crystal	space group	case	functional	result	measured
NiAs-type NiTe	P63/mmc	+1% biaxial strain in the (0001) plane, other dimensions held	PBEsol	lowest zone-center optical phonon frequency (negative if imaginary) 88.98 cm^-1	-
hcp Au	P6₃/mmc, #194	under biaxial strain of +1.6% in the (11-20) plane, other dimensions fixed	PET-OMat-S (machine-learned potential)	lowest zone-center optical phonon frequency (negative if imaginary) 21.45 cm^-1	-
Ba₂AlAsSe₆	P4/mmm, #123	-	PET-OMat-S (machine-learned potential)	lowest zone-center optical phonon frequency (negative if imaginary) -183.5 cm^-1	-
Al3NPAs	P3m1	+2% biaxial strain in the (0001) plane	PBEsol	lowest zone-center optical phonon frequency (negative if imaginary) 77.00 cm^-1	-
CaF2-type CoSi₂	-	-1.2% biaxial strain parallel to (001)	GFN1-xTB (tight binding)	lowest zone-center optical phonon frequency (negative if imaginary) 290.5 cm^-1	-
GaS	-	sheet	PET-OMAD-S (machine-learned potential)	lowest zone-center optical phonon frequency (negative if imaginary) 66.19 cm^-1	-
D022 NbAl3	I4/mmm	+1.5% shear strain between [110] and [001]	PBEsol	lowest zone-center optical phonon frequency (negative if imaginary) 173.9 cm^-1	-
Heusler Li₂NaSb	-	-	PBEsol	lowest zone-center optical phonon frequency (negative if imaginary) 143.2 cm^-1	-
Ba₂HfTiO₆	Fm-3m, #225	-	PBEsol	lowest zone-center optical phonon frequency (negative if imaginary) 122.6 cm^-1; average high-frequency dielectric constant 5.566; directionally averaged long-wavelength refractive index 2.359; linear birefringence (e-ray index minus o-ray index) 0.000	-
rhombohedral AgBiSe₂	R-3m, #166	+3.6% strain along the [11-20] axis, no transverse cell relaxation	PBEsol	lowest zone-center optical phonon frequency (negative if imaginary) 49.64 cm^-1	-
ZrSiC2	P3m1	-	PET-MAD-S 1.6 (machine-learned potential)	lowest zone-center optical phonon frequency (negative if imaginary) 40.23 cm^-1	-
C	-	sheet, in-plane ε_xx = ε_yy = +0.8%	SCC-DFTB+LJ (tight binding)	lowest zone-center optical phonon frequency (negative if imaginary) 793.4 cm^-1	-
Co₂Ni₃Si₁₀	C2/m, #12	-	PET-OMat-S (machine-learned potential)	lowest zone-center optical phonon frequency (negative if imaginary) 106.8 cm^-1	-
Nowotny–Juza LiZnP	-	+1% uniaxial strain parallel to [001]	PBEsol	lowest zone-center optical phonon frequency (negative if imaginary) 234.1 cm^-1; average high-frequency dielectric constant 10.02; directionally averaged long-wavelength refractive index 3.166	-
WReO₆	-	sheet, in-plane ε_xx = ε_yy = +2.4%	PBE	lowest zone-center optical phonon frequency (negative if imaginary) -32.07 cm^-1	-
SnSi4Ge5	Cm	-	PBE	lowest zone-center optical phonon frequency (negative if imaginary) 55.99 cm^-1	-
GeBi₂Se₂Te₂	Imm2, #44	-	PET-OMAD-S (machine-learned potential)	lowest zone-center optical phonon frequency (negative if imaginary) -96.73 cm^-1	-
Al₂AsSb	P-4m2, #115	-	TPSS	lowest zone-center optical phonon frequency (negative if imaginary) 78.59 cm^-1	-
SnSSe	-	sheet, +1% biaxial strain in its plane	PBEsol	lowest zone-center optical phonon frequency (negative if imaginary) 132.9 cm^-1	-
Y₂GaAlO₆	R3, #146	-	SevenNet-0+D3(BJ) (machine-learned potential)	lowest zone-center optical phonon frequency (negative if imaginary) 108.9 cm^-1	-
B3N2P	Cm	-	GFN1-xTB (tight binding)	lowest zone-center optical phonon frequency (negative if imaginary) 227.0 cm^-1	-
Ru₂GeSi	P2₁, #4	under biaxial strain of +1.5% in the (001) plane, other dimensions fixed	PBEsol	lowest zone-center optical phonon frequency (negative if imaginary) 131.2 cm^-1	-
rhombohedral Sb	R-3m, #166	+2% biaxial strain parallel to (0001)	MACE-MPA-0 (machine-learned potential)	lowest zone-center optical phonon frequency (negative if imaginary) 115.0 cm^-1	-
w-BN	P6₃mc, #186	+1.2% biaxial strain parallel to (0001)	PBE+D4	lowest zone-center optical phonon frequency (negative if imaginary) 471.5 cm^-1	-
SiGe₇	P-43m, #215	-0.8% biaxial strain parallel to (111)	GFN1-xTB (tight binding)	lowest zone-center optical phonon frequency (negative if imaginary) 56.77 cm^-1	-
Cu₂AgIn	F-43m, #216	lattice parameters set to Li₂AgIn values	vdW-DF-C09	lowest zone-center optical phonon frequency (negative if imaginary) 86.47 cm^-1	-
Al₃PBiSb	P3m1, #156	-	PBEsol	lowest zone-center optical phonon frequency (negative if imaginary) 36.76 cm^-1	-
rutile MgF₂	-	-1.5% biaxial strain parallel to (001)	PBE	lowest zone-center optical phonon frequency (negative if imaginary) 81.11 cm^-1; average high-frequency dielectric constant 1.977	unstrained MgF2 (rutile, P42/mnm): electronic permittivity 1.9
Ni	P6₃/mmc, #194	-	MACE-MPA-0 (machine-learned potential)	lowest zone-center optical phonon frequency (negative if imaginary) 100.4 cm^-1	-
In₇P₆As	Imm2, #44	-	PET-OMat-S (machine-learned potential)	lowest zone-center optical phonon frequency (negative if imaginary) 40.69 cm^-1	-
Al₆P₅As	C222, #21	-	PET-OMat-S (machine-learned potential)	lowest zone-center optical phonon frequency (negative if imaginary) 111.1 cm^-1	-
Na2Pt	P63/mmc	+1.5% biaxial strain in the (10-10) plane, other dimensions held	LDA	lowest zone-center optical phonon frequency (negative if imaginary) -48.40 cm^-1	-